Calculated properties

PBEsol on HSE06 geometries run on coherent epitaxial film of Al0.25Ga0.75N on the (0001) surface of GaN, N vacancy (charge +3; 4.2 Å into the GaN from the interface at the Ga face (0001) of GaN; nearest its centre are Ga at 2.4 Å, Ga at 2.4 Å and Ga at 2.4 Å) in a stack (remark: atoms' shifts narrowly missed their lab check; one small model of the interface; the alloy is an ordered stand-in) finished: initial-state Ga 2p binding-energy shift caused by the defect (mean over 3 atoms 2.4 Å from the defect's centre) = 1.92 eV, initial-state Ga 2p binding-energy shift caused by the defect (one atom 2.5 Å from the defect's centre) = 1.71 eV, initial-state N 1s binding-energy shift caused by the defect (mean over 3 atoms 3.2 Å from the defect's centre, the 3rd highest in value of 3 sorts there) = 1.14 eV, initial-state N 1s binding-energy shift caused by the defect (mean over 7 atoms 3.2 Å from the defect's centre, the 2nd highest in value of 3 sorts there) = 1.26 eV, initial-state N 1s binding-energy shift caused by the defect (mean over 2 atoms 3.2 Å from the defect's centre, the highest in value of 3 sorts there) = 1.31 eV, initial-state Ga 2p binding-energy shift caused by the defect (one atom 3.2 Å from the defect's centre) = 1.15 eV